Calculations on a-Te0.56As0.2Ga0.15Ge0.09 with r2SCAN with HSE06's shift (remark: a learned potential made the glass; this method failed a lab check: Tauc gap, between like materials) yield a theoretical Tauc band gap of 0.734 eV.
Calculations on amorphous zirconium hafnium oxynitride (Hf/(Zr+Hf) = 0.44, N/(N+O) = 0.5) with r2SCAN with HSE06's shift (remark: a learned potential made the glass) yield a theoretical Tauc band gap of 2.96 eV and a refractive index n at λ = 633 nm of 2.553.